Computed values

With HSE06, we obtain for a sheet of VSnSe4 (+1% uniaxial strain in its plane, at right angles to a shortest lattice vector) (remark: doubtful: this k-mesh is coarse for a metal) a vacuum work function of 5.6 eV.
With PBEsol, we obtain for an atomically thin sheet of ZrTi3Te4P2 (+1.5% biaxial strain in its plane) a vacuum work function of 5.1 eV.
With PBE, we obtain for a sheet of ReSTe (remark: doubtful) a vacuum work function of 3.8 eV.
With revPBE+D3(BJ), we obtain for an atomically thin sheet of La2O2In2Se3S (remark: doubtful) a vacuum work function of 6.0 eV.
Calculations on an atomically thin sheet of gallium(III) telluride (Ga2Te3) with optB88-vdW yield a vacuum work function of 5.4 eV.
With optB86b-vdW, we obtain for an atomically thin sheet of PdTaNbS6 (+1% biaxial strain in its plane) a vacuum work function of 5.7 eV.
With PBE, we obtain for an atomically thin sheet of zirconium ditelluride (ZrTe2) (+3% biaxial strain in its plane) a vacuum work function of 4.9 eV.
Calculations on an atomically thin sheet of Nb2SSe3 with PBEsol yield a vacuum work function of 5.7 eV.
With WC, we obtain for an atomically thin sheet of HfTaSe4 (-2% biaxial strain in its plane) a vacuum work function of 5.0 eV.
With LDA, we obtain for an atomically thin sheet of ZrSnTe4 a vacuum work function of 5.4 eV.
With PBEsol, we obtain for an atomically thin sheet of HfPtS2Te2 (remark: doubtful) a vacuum work function of 4.5 eV.
Calculations on an atomically thin sheet of TaMoSe3Te (+2% biaxial strain in its plane) with PBEsol (remark: doubtful) yield a vacuum work function of 5.5 eV.